DFT results

When the reaction As-Se + H2O → As-OH + H-Se of one molecule with one As-Se bond in amorphous-phase As2Se3 (at one 2.4 Å bond picked as typical, with the attacked As bonded to 3 Se, and the leaving Se to 1 Se and 1 As at an angle of 97° to the bond, in the product) is calculated with r²SCAN+rVV10 (remark: a learned potential made the glass), the Bader charge on the attacked As atom is 0.94 e, the Bader charge q(Se) of the leaving atom is 0.06 e, the Bader charge of the molecule-derived O is -1.18 e and the net Bader charge on the transferring H is -0.02 e.